Computed values

Cu segregated at the Σ5 (210)[001] symmetric tilt grain boundary in fcc Ir (on an Ir site at a distance of 3.7 Å from the grain boundary plane, 1 solute atom per 0.83 nm² of boundary) was studied in r2SCAN (remark: this method missed its lab check), where its segregation energy relative to a substitutional site in bulk Ir (negative = favorable segregation) equals -0.21 eV.